DFT results

Compound  Symmetry  Theory  Result
Nb₄CoRu₅  No. 12  DFT-r2SCAN  mean Bader basin volume (Nb) 12.8 Å³; mean Bader basin volume (Co) 13.2 Å³; mean Bader basin volume (Ru) 17.5 Å³
CaSc₄Pt₅  No. 123  DFT-r2SCAN  mean Bader basin volume (Ca) 13.2 Å³; mean Bader basin volume (Sc) 10.0 Å³; mean Bader basin volume (Pt) 26.2 Å³
Sc₂Zn₁₆Ga  No. 160  DFT-r2SCAN  mean Bader basin volume (Sc) 12.8 Å³; mean Bader basin volume (Zn) 15.1 Å³; mean Bader basin volume (Ga) 17.7 Å³
C₁₇H₁₁MnN₅S₂  No. 15  r²SCAN+rVV10  mean Bader basin volume (Mn) 11.9 Å³; mean Bader basin volume (C) 10.7 Å³; mean Bader basin volume (N) 16.2 Å³; mean Bader basin volume (H) 6.4 Å³; mean Bader basin volume (S) 33.1 Å³
Ti2NiP2  P63/mmc  DFT-r2SCAN  mean Bader basin volume (Ti) 9.7 Å³; mean Bader basin volume (Ni) 11.7 Å³; mean Bader basin volume (P) 19.1 Å³
Na4CaCl6  Cmcm  DFT-r2SCAN  mean Bader basin volume (Na) 9.0 Å³; mean Bader basin volume (Ca) 14.0 Å³; mean Bader basin volume (Cl) 33.7 Å³
Sc4ON  Imma  DFT-r2SCAN  mean Bader basin volume (Sc) 13.9 Å³; mean Bader basin volume (O) 12.8 Å³; mean Bader basin volume (N) 15.3 Å³
Cr₃VTe₈  No. 2  r²SCAN+rVV10  mean Bader basin volume (Cr) 11.8 Å³; mean Bader basin volume (V) 11.3 Å³; mean Bader basin volume (Te) 34.1 Å³